Calculated properties

- MgLa$_{2}$MnO$_{6}$ (R-3), substitutional Ca on the Mg site (Ca$_\text{Mg}$), 1/4 substitution: r2SCAN+rVV10 cell spin magnetic moment 12 μB, largest local magnetic moment (spin contribution) 2.583 μB
- α-NaAlH$_{4}$, (101) surface, 4.5 Å slab: GGA-PBEsol surface energy σ 0.20 J m-2
- Nb4Pt (Fmmm), (100) surface, 6.9 Å film: WC work function Φ 3.43 eV
- Hf$_{2}$AgZn$_{2}$ (P4/mbm): PET-OMat-S (machine-learned potential) formation energy per atom -0.14 eV atom⁻¹
- 1T-PtS$_{2}$: r2SCAN+rVV10 a-axis lattice constant 3.552 Å, c-axis length 5.126 Å; vs observed: a = 3.543, c = 5.039 Å (Cd(OH)2 type, 293 K, X-ray powder diffraction)
- Ag8Sb (I4/mmm), (100) surface, 8.7 Å film: GGA-PBEsol work function Φ 4.32 eV
- YbPdTl (P31m), substitutional In on the Tl site (In$_\text{Tl}$), 1/9 substitution: HSE density of states within about 0.4 eV of the Fermi energy 0.409 states/eV per atom
- PdSe (P4$_{2}$/mmc), (101) surface, 6.3 Å slab: MACE-MPA-0 (machine-learned potential) surface energy σ 0.49 J m-2